Computed values

crystal, case, functional, remark, chain tilt angle from the surface normal [degrees]
clean Nb(110), "ordered monolayer of the phosphonic acid C12H27O3P (R-PO(OH)2 → RPO3H* + ½ H2, R = dodecyl), 4.34 molecules/nm², 1 per cell", rev-vdW-DF2, this kind of calculation missed its lab check; such tilts were far too large, 37
pristine MgO(100), "ordered monolayer of the carboxylic acid C5H10O2 (R-COOH → RCOO* + H*, R = butyl, H* on a surface anion), 3.79 molecules/nm², 1 per cell", rev-vdW-DF2, this kind of calculation missed its lab check; such tilts were far too large, 62
bare Cu(110), "ordered monolayer of the thiol C12H26S (R-SH → RS* + ½ H2, R = dodecyl), 5.58 molecules per nm², 1 per cell", rev-vdW-DF2, this kind of calculation missed its lab check; without the metal adatoms that real thiolates bind; such tilts were far too large, 17
clean Mo(110), "ordered monolayer of the alcohol C8H18O (R-OH → RO* + ½ H2, R = octyl), 3.58 molecules/nm², 1 per cell", rev-vdW-DF2, this kind of calculation missed its lab check; such tilts were far too large, 52
"hydroxylated rutile SnO2(110), with 4.7 terminal OH and 4.7 bridging OH per nm²", "ordered monolayer of the aminosilane C22H49NSi (O-H* + R-SiMe2(NMe2) → O-SiMe2R* + HNMe2, R = octadecyl), 2.33 molecules per nm², 1 per cell", rev-vdW-DF2, this kind of calculation missed its lab check; sensitive to the slab's thickness; such tilts were far too large, 65
bare Ni(111), "ordered monolayer of the sulfonic acid C8H18O3S (R-SO3H → RSO3* + ½ H2, R = octyl), 4.81 molecules per nm², 1 per cell", rev-vdW-DF2, this kind of calculation missed its lab check; such tilts were far too large, 35
bare (0001) surface of θ-TaN ending in an Ta layer, "ordered monolayer of the amine C12H27N (R-NH2 → RNH2*, R = dodecyl), 4.48 molecules/nm², 1 per cell", rev-vdW-DF2, this kind of calculation missed its lab check; such tilts were far too large, 38
"4H-SiC(0001), with one OH on each top Si atom", "ordered monolayer of the aminosilane C14H16F17NSi (O-H* + R-SiMe2(NMe2) → O-SiMe2R* + HNMe2, R = 1H,1H,2H,2H-perfluorodecyl), 3.05 molecules per nm², 1 per cell", rev-vdW-DF2, this kind of calculation missed its lab check; on the hexagonally stacked one of this polytype's two terraces; such tilts were far too large; the reference surface relaxed to a lower form, 27
"bare tetragonal SrTiO3(001), SrO-ended", "ordered monolayer of the amine C18H39N (R-NH2 → RNH2*, R = octadecyl), 3.3 molecules per nm², 1 per cell", rev-vdW-DF2, this kind of calculation missed its lab check; such tilts were far too large, 55
pristine AlN(10-10), "ordered monolayer of the phosphonic acid C4H11O3P (R-PO(OH)2 → RPO3H* + H*, R = butyl, H* on a surface anion), 3.24 molecules/nm², 1 per cell", rev-vdW-DF2, "this kind of calculation missed its lab check; such tilts were far too large; protons moved, so the layer isn't quite the equation's product", 67
clean Ag(111), "ordered monolayer of the phosphonic acid C12H11O3P (R-PO(OH)2 → RPO3H* + ½ H2, R = biphenyl-4-yl), 3.47 molecules/nm², 1 per cell", rev-vdW-DF2, this kind of calculation missed its lab check; such tilts were far too large, 34
clean Rh(111), "ordered monolayer of the sulfonic acid C18H38O3S (R-SO3H → RSO3* + ½ H2, R = octadecyl), 4.02 molecules/nm², 1 per cell", rev-vdW-DF2, this kind of calculation missed its lab check; such tilts were far too large, 45
(001) face of bare monoclinic ZrO2, "ordered monolayer of the sulfonic acid C18H38O3S (R-SO3H → RSO3* + H*, R = octadecyl, H* on a surface anion), 3.73 molecules/nm², 1 per cell", rev-vdW-DF2, this kind of calculation missed its lab check; such tilts were far too large, 50
clean Pt(111), "ordered monolayer of the amine C10H6F17N (R-NH2 → RNH2*, R = 1H,1H,2H,2H-perfluorodecyl), 2.5 molecules/nm², 1 per cell", rev-vdW-DF2, this kind of calculation missed its lab check; such tilts were far too large, 55
clean (0001) facet of α-phase Al2O3, "ordered monolayer of the thiol C7H8S (R-SH → RS* + H*, R = benzyl, H* on a surface anion), 2.56 molecules/nm², 1 per cell", rev-vdW-DF2, this kind of calculation missed its lab check; such tilts were far too large, 98
clean Al(111), "ordered monolayer of the amine C10H6F17N (R-NH2 → RNH2*, R = 1H,1H,2H,2H-perfluorodecyl), 3.63 molecules/nm², 1 per cell", rev-vdW-DF2, this kind of calculation missed its lab check; such tilts were far too large, 31